slab model of the orthorhombic Pca21 HfO₂ (011) surface (free-standing, 8 cation layers), polar axis c, at +1.5% biaxial strain, bare
functional: r2SCAN+rVV10
remark: this method missed its lab check; it may have no barrier to the lower form; only metastable
relative change in interlayer spacing from the bulk value for cation layers 7 and 8 (layer 1 at the positive face of the polarisation): -20.3 %

beta-gallia (C2/m, no. 12), pair made of a fluorine substitutional on oxygen and a gallium vacancy defect (FO–VGa), in its lowest form at each charge
functional: HSE06
remark: not checked against measurements
change in charged-state formation energy at EF = VBM, q = -2, hydrostatic ΔV/V = -1.5%: -19 meV
change in charged-state formation energy at EF = VBM, q = -2, hydrostatic ΔV/V = +1.5%: -1 meV
E_form(ε_biax = -2%) − E_form(ε_biax = 0), (001) plane, q = -2, EF = EV: -375 meV
E_form(ε_biax = +2%) − E_form(ε_biax = 0), (001) plane, q = -2, EF = EV: 66 meV
change in defect formation energy at -1% strain under uniaxial stress along [100], charge state -2, Fermi level at the VBM: 58 meV
change in defect formation energy at +1% strain under uniaxial stress along [100], charge state -2, Fermi level at the VBM: -67 meV

the aqueous oxidation of the Si-Si bond of Si(OH)3-SiH3 (a cluster model of silicon) by HO2⁻, 3 further explicit waters, etchant at 1 mol/L, multistep oxidation
functional: PBE0-D3(BJ)/SMD//B3LYP-D4
remark: this method missed its lab check; the change with temperature is unreliable
log10(k_Eyring/s⁻¹) per bond at 80 °C with 1 mol/L etchant: 7.8

amorphous SiO2 with 4.1 OH per nm², reaction [C2H3O2]* + Ta(NMe2)5 → NMe2* + [C2H3O2]Ta(NMe2)4 (Ta(NMe2)5 = pentakis(dimethylamido)tantalum) at a full inhibitor layer of acetic acid (bound by AcOH + OH* → C2H3O2* + H2O; 3.4 per nm²), 1.45 nm² cell, gas at 10 Pa
functional: transition-state theory on ωB97M-V//r2SCAN+rVV10
remark: not checked against measurements; from a constrained structure, not a true saddle; one patch of a glass that a learned potential made; the slab has a lower form; with estimated vibrations
log10(net TOF / s⁻¹) at 150 °C, without competing reactions: -19.8
log10(net TOF / s⁻¹) at 250 °C, without competing reactions: -17.0
log10(net TOF / s⁻¹) at 350 °C, without competing reactions: -15.0

gas-phase reaction Si(OCH3)3(CH2CH2CH3) + SiH(OSiH3)3 → SiH(OCH3)2(CH2CH2CH3) + Si(OCH3)(OSiH3)3, second reactant: a molecular model of a hydride; surface modeled: silica
functional: r2SCAN-D4//ωB97X-D3(BJ)
remark: not checked against measurements
Δ‡H at 298 K (singlet PES, referenced to separated reactants): 69.6 kJ mol⁻¹

bare Ru(0001), reaction SiH3(nBu) → SiH2(nBu)* + H* (SiH3(nBu) = butylsilane), 1.01 nm² cell
functional: optB88-vdW//r2SCAN+rVV10
remark: not checked against measurements; other bonds change too
reaction energy before product desorption, relative to the separated reactants: -3.30 eV

Ir(EtCp)(cod) adsorbed on Ir(111) precovered with 5.6 NH per nm², 1.61 nm² cell, cod: 1,5-cyclooctadiene
functional: rev-vdW-DF2
remark: the layer has a lower arrangement that the search missed; the search may have missed a lower arrangement of the layer
net adsorbate charge (Bader partitioning of the electron density): -0.03 e
work-function difference between the surface with and without the adsorbate: -0.03 eV
harmonic ν_max of the adsorbate: 3141 cm^-1

hydroxylated monoclinic ZrO₂(-111) facet bearing 4.5 bridging OH groups per square nanometer, tetrakis(dimethylamido)zirconium adsorbed on a full inhibitor layer of acetic acid (bound by AcOH + OH* → C2H3O2* + H2O; 4.5 per nm²), less one molecule per cell,, 1.33 nm² cell
functional: transition-state theory on HSE06-D3(BJ)//r2SCAN+rVV10
remark: not checked against measurements; with estimated vibrations
Arrhenius Ea for molecular desorption at 250 °C: 1.09 eV
log10 of the rate constant for non-dissociative desorption in s⁻¹ at 150 °C: 9.3
log10 of the rate constant for non-dissociative desorption in s⁻¹ at 250 °C: 11.8